Calculated properties

HSE06 hybrid DFT gives the NiZnAl4(110) surface (space group #141) (6.1 Å slab) (remark: doubtful: it includes the strain energy of another functional's geometry) a surface energy of 1.4 J/m².

r2SCAN+D4 predicts that the LaBiO2Se(010) surface (space group #11) (6.1 Å slab) has a surface energy of 0.8 J/m².

HSE06 hybrid DFT predicts that the Zr3C2O(010) surface (space group #12) (4.9 Å slab) (remark: doubtful: it includes the strain energy of another functional's geometry) has a surface energy of 2.5 J/m².

DFT-LDA gives the (001) surface of MgAgCu (space group P4/nmm) (10.0 Å film) (remark: doubtful: it includes the strain energy of another functional's geometry) a surface energy of 1.3 J/m².

PET-OMat-S (machine-learned potential) predicts that the MgLa2Co2(100) surface (space group #127) (10.9 Å slab) has a surface energy of 0.6 J/m².

HSE06 hybrid DFT gives the Y2NiZn(110) surface (space group #225) (12.1 Å slab) (remark: doubtful: it includes the strain energy of another functional's geometry) a surface energy of 1.1 J/m².

DFT (PBEsol) predicts that the Ti4WCo3(110) surface (space group #123) (6.4 Å slab) has a surface energy of 2.4 J/m².

DFT (PBEsol) predicts that the Nb4GaGe(101) surface (space group #124) (8.0 Å slab) has a surface energy of 2.4 J/m².

mBEEF gives the Ag2In2GeO6(010) surface (space group #12) (9.5 Å slab) (remark: doubtful: it includes the strain energy of another functional's geometry) a surface energy of 1.0 J/m².

PET-OMat-S (machine-learned potential) predicts that the VGa3(100) surface (space group #139) (9.2 Å slab) has a surface energy of 1.3 J/m².

GAM gives the AgCu4(110) surface (space group #139) (3.8 Å slab) (remark: doubtful: it includes the strain energy of another functional's geometry) a surface energy of 1.1 J/m².

DFT-LDA gives the Ni3Te2Se4(110) surface (space group #12) (14.4 Å slab) (remark: doubtful: it includes the strain energy of another functional's geometry) a surface energy of 1.0 J/m².